* Cs₂NaCrCl₆ in P3̄m1, no. 164: r²SCAN+U+rVV10 shifted to the HSE06 gap RI (long-wavelength limit) 1.73, electronic part of the relative permittivity (ε_el) 3.00, n(589 nm) 1.76, zero-frequency electronic birefringence Δn(0) 0.007, Δn at 589 nm 0.008, ν_d 31
* AgAsS in Pnma: r²SCAN shifted to the HSE06 gap RI (long-wavelength limit) 3.20, electronic part of the relative permittivity (ε_el) 10.2, n(589 nm) 3.19, zero-frequency electronic birefringence Δn(0) 0.239, Δn at 589 nm 0.343, direct absorption edge (α = 1 μm⁻¹) 0.84 eV
* Pd₂AuBr₆ in C2/m, no. 12: r²SCAN+rVV10 shifted to the HSE06 gap RI (long-wavelength limit) 2.61, electronic part of the relative permittivity (ε_el) 6.79, n(589 nm) 2.79, zero-frequency electronic birefringence Δn(0) 0.488, Δn at 589 nm 0.788, direct absorption edge (α = 1 μm⁻¹) 1.23 eV
* CsFeP₂S₇ in C2, no. 5: r²SCAN+rVV10 shifted to the HSE06 gap RI (long-wavelength limit) 2.29, electronic part of the relative permittivity (ε_el) 5.26, n(589 nm) 2.53, zero-frequency electronic birefringence Δn(0) 0.221, Δn at 589 nm 0.404, direct absorption edge (α = 1 μm⁻¹) 2.24 eV
* SeOF in P1, no. 1: r²SCAN+rVV10 shifted to the HSE06 gap RI (long-wavelength limit) 2.08, electronic part of the relative permittivity (ε_el) 4.34, n(589 nm) 2.19, zero-frequency electronic birefringence Δn(0) 0.280, Δn at 589 nm 0.403, ν_d 13
* Ba3CaSn2 in Ibam: r²SCAN shifted to the HSE06 gap RI (long-wavelength limit) 3.81, electronic part of the relative permittivity (ε_el) 14.6, n(589 nm) 4.08, zero-frequency electronic birefringence Δn(0) 0.184, Δn at 589 nm 0.754, direct absorption edge (α = 1 μm⁻¹) 0.50 eV
* CdPdCl4 in P21/c: r²SCAN+rVV10 shifted to the HSE06 gap RI (long-wavelength limit) 2.04, electronic part of the relative permittivity (ε_el) 4.18, n(589 nm) 2.15, zero-frequency electronic birefringence Δn(0) 0.169, Δn at 589 nm 0.197, direct absorption edge (α = 1 μm⁻¹) 2.70 eV
* wurtzite-derived Zn₃WN₄: r²SCAN shifted to the HSE06 gap RI (long-wavelength limit) 2.47, electronic part of the relative permittivity (ε_el) 6.11, n(589 nm) 2.58, zero-frequency electronic birefringence Δn(0) 0.058, Δn at 589 nm 0.071, ν_d 19
* half-Heusler HfIrSb in F-43m: r²SCAN shifted to the HSE06 gap RI (long-wavelength limit) 3.67, electronic part of the relative permittivity (ε_el) 13.5, n(589 nm) 4.25, direct absorption edge (α = 1 μm⁻¹) 1.72 eV, calculated absorption threshold measured from the band-gap energy 0.06 eV, direct absorption edge (α = 10 μm⁻¹) 2.64 eV
* BaCuInP₂ in C2/m, no. 12: r²SCAN shifted to the HSE06 gap RI (long-wavelength limit) 3.32, electronic part of the relative permittivity (ε_el) 11.0, n(589 nm) 4.13, zero-frequency electronic birefringence Δn(0) 0.224, Δn at 589 nm 0.944, direct absorption edge (α = 1 μm⁻¹) 1.09 eV
* K₄Nd₃TbSe₈ in R3̄m, no. 166: r²SCAN+rVV10 shifted to the HSE06 gap RI (long-wavelength limit) 2.30, electronic part of the relative permittivity (ε_el) 5.28, n(589 nm) 2.46, zero-frequency electronic birefringence Δn(0) 0.138, Δn at 589 nm 0.195, direct absorption edge (α = 1 μm⁻¹) 3.22 eV
* TlHgIBr₂ in P2₁/m, no. 11: r²SCAN+rVV10 shifted to the HSE06 gap RI (long-wavelength limit) 2.23, electronic part of the relative permittivity (ε_el) 4.96, n(589 nm) 2.37, zero-frequency electronic birefringence Δn(0) 0.243, Δn at 589 nm 0.306, ν_d 11
* CoAsP in P2₁/c, no. 14: r²SCAN shifted to the HSE06 gap RI (long-wavelength limit) 4.72, electronic part of the relative permittivity (ε_el) 22.3, n(589 nm) 4.96, zero-frequency electronic birefringence Δn(0) 0.182, Δn at 589 nm 0.307, direct absorption edge (α = 1 μm⁻¹) 1.11 eV
* BaYCuS₃ in Cmcm, no. 63: r²SCAN shifted to the HSE06 gap RI (long-wavelength limit) 2.40, electronic part of the relative permittivity (ε_el) 5.77, n(589 nm) 2.54, zero-frequency electronic birefringence Δn(0) 0.074, Δn at 589 nm 0.084, direct absorption edge (α = 1 μm⁻¹) 2.76 eV
* FeC₂O₄·2H₂O in C2/c, no. 15: r²SCAN+U+rVV10 shifted to the HSE06 gap RI (long-wavelength limit) 1.64, electronic part of the relative permittivity (ε_el) 2.70, n(589 nm) 1.67, zero-frequency electronic birefringence Δn(0) 0.281, Δn at 589 nm 0.302, ν_d 39
* Ba₃ErSb₃ in C2/c, no. 15: r²SCAN+rVV10 shifted to the HSE06 gap RI (long-wavelength limit) 3.27, electronic part of the relative permittivity (ε_el) 10.7, n(589 nm) 3.77, zero-frequency electronic birefringence Δn(0) 0.305, Δn at 589 nm 0.257, direct absorption edge (α = 1 μm⁻¹) 0.96 eV